Computed values

When Co<sub>2</sub>Si (110) (#62) (4.4 Å slab) is calculated with HSE06 hybrid DFT (remark: doubtful: it includes the strain energy of another functional's geometry), the γ<sub>surf</sub> is 1.57 J/m^2.
We ran HSE06 hybrid DFT on the (001) surface of PtCu2 (I41/amd) (5.6 Å film) (remark: doubtful: it includes the strain energy of another functional's geometry) and found that its γ<sub>surf</sub> is 1.72 J/m^2.